Cr4 Ta1 Ti1 (F-43m, No. 216) was studied in DFT-r2SCAN, where its atomic volume equals 13.4 Å³ per atom.
Ca2 O4 V1 (Pbca, No. 61) (bands: r2scan, kelvin: 600) was studied in r2SCAN+DMFT on the frontier bands at 600 K, paramagnetic, where its calculated paramagnetic-state energy gap from dynamical mean-field theory applied to the frontier bands equals 1.6 eV and its lasting local magnetic moment from dynamical mean-field theory for the frontier bands equals 1 μB.